Simulation summary

Formula  Space group  Case  Method  Result
MgTi(BO3)2  R-3  (01-12) slab  r²SCAN+U  valence band maximum below the vacuum level 7.89 eV
Ta6V3O11  P-3m1  -  r²SCAN+U  largest atomic magnetic moment 2.18 Bohr magnetons; net magnetization 0.00 T; FM stabilisation energy against the most favourable competing order -143 meV per magnetic atom